First-principles data

Rb₃PaSn₂S₆ (C2/m) | r2SCAN+rVV10 shifted to the HSE06 gap | calculated absorption edge offset above E_g 0.55 eV | direct absorption onset at α = 10 μm⁻¹ 3.06 eV | direct optical absorption coefficient α at λ = 589 nm 0.00 per μm | ideal solar cell efficiency η (thickness L = 0.5 μm, direct absorption) 8.8 %
Rb₂CeY₂S₆ (C2/m) | r2SCAN+rVV10 shifted to the HSE06 gap | calculated absorption edge offset above E_g 0.17 eV | direct absorption onset at α = 10 μm⁻¹ 2.89 eV | direct optical absorption coefficient α at λ = 589 nm 0.00 per μm | ideal solar cell efficiency η (thickness L = 0.5 μm, direct absorption) 8.1 %
ZnInPS (R3m) | r2SCAN shifted to the HSE06 gap | calculated absorption edge offset above E_g 0.15 eV | direct absorption onset at α = 10 μm⁻¹ 3.28 eV | direct optical absorption coefficient α at λ = 589 nm 1.5 per μm | ideal solar cell efficiency η (thickness L = 0.5 μm, direct absorption) 22.9 %
Sr2AlWO6 (I4/mmm) | r2SCAN+U shifted to the HSE06 gap | calculated absorption edge offset above E_g 1.64 eV | direct absorption onset at α = 10 μm⁻¹ 2.90 eV | direct optical absorption coefficient α at λ = 589 nm 0.076 per μm | ideal solar cell efficiency η (thickness L = 0.5 μm, direct absorption) 4.2 %